Simulation summary

DD-PBE0 run on interstitial H in amorphous InGaZnO4 (cooled at 3 K/ps), 168-atom sample no. 8, Fermi level at the conduction band minimum, against ½H2 (remark: a learned potential made the glass; not checked against measurements) finished: E_form (q = +1, most stable site) = -0.56 eV, formation energy at the energetically preferred site for net charge -1, taking only the hydride form for the -1 state = 0.24 eV